First-principles data

CsRbCu2BrCl3 in Cm, No. 8 | DFT (r2SCAN) | mean atomic volume 28 A^3/atom
intermetallic AgInSn2 in Pmm2, No. 25 | DFT (PBEsol) | mean atomic volume 23 A^3/atom
LaRu2SiAs in I4mm, No. 107, under biaxial strain of +1% in the (001) plane | DFT (r2SCAN) | mean atomic volume 18 A^3/atom
CdZnSSe in Pmm2, No. 25, under biaxial strain of +1.2% in the (001) plane | optPBE-vdW | mean atomic volume 25 A^3/atom
BaPdSiGe2 in I4mm, No. 107 | DFT (PBEsol) | mean atomic volume 20 A^3/atom
Ir2SbAsSe2 in P21, No. 4, -2.25% axial strain in the [001] direction | DFT (PBEsol) | mean atomic volume 18 A^3/atom
ordered In0.4Ga0.6N in I-4m2, No. 119 | PET-MAD-S 1.6+D3(BJ) (machine-learned potential) | mean atomic volume 13 A^3/atom
Hg3ZnSe4 in I-42m | DFT (r2SCAN) | mean atomic volume 28 A^3/atom